Simulation summary

r2SCANh predicts that CrTiNbO6 (space group P312) has a volume of 10.3 Å³/atom.
r2SCAN meta-GGA gives Sc2Si4O11 (space group P2_1/c) a volume of 11.4 Å³/atom.